First-principles data

HfTi2InC in P4/mmm, tetragonal by DFT (r2SCAN) -> electric field gradient (EFG) Vzz at carbon nuclei 0.27 ×10²¹ V/m², EFG asymmetry (C) 0.05
AcFeO3 in Imma, orthorhombic by r2SCAN+U -> electric field gradient (EFG) Vzz at iron nuclei 0.36 ×10²¹ V/m², EFG asymmetry (Fe) 0.97, electric field gradient (EFG) Vzz at actinium nuclei -11.3 ×10²¹ V/m², EFG asymmetry (Ac) 0.84
Rh2Cu in P-3m1, trigonal by DFT (r2SCAN) -> electric field gradient (EFG) Vzz at rhodium nuclei -1.73 ×10²¹ V/m², EFG asymmetry (Rh) 0.00, electric field gradient (EFG) Vzz at copper nuclei -1.45 ×10²¹ V/m², EFG asymmetry (Cu) 0.00, absolute value of eQV_zz/h at the copper nucleus 7.69 MHz, highest Cu NQR frequency 3.85 MHz
KTcH2Br8 in P-1, triclinic by r2SCAN+rVV10 -> electric field gradient (EFG) Vzz at potassium nuclei -1.23 ×10²¹ V/m², EFG asymmetry (K) 0.93, absolute value of eQV_zz/h at the potassium nucleus 1.79 MHz, highest K NQR frequency 1.02 MHz, electric field gradient (EFG) Vzz at technetium nuclei -4.12 ×10²¹ V/m², EFG asymmetry (Tc) 0.33